DFT results

* triclinic C<sub>12</sub>H<sub>11</sub>BrN<sub>2</sub>O in P-1, No. 2: r2SCAN + SOC spin splitting ΔE<sub>VB</sub> 0.00 meV, valence-band spin-splitting strength α<sub>v</sub> 0.00 eV Å, conduction-band spin splitting 0.00 meV, conduction-band spin-splitting constant α 0.00 eV Å
* orthorhombic Am<sub>2</sub>KFr<sub>2</sub>Si<sub>4</sub>O<sub>14</sub> in Cmmm, No. 65: HSE06 computed band gap 0.00 eV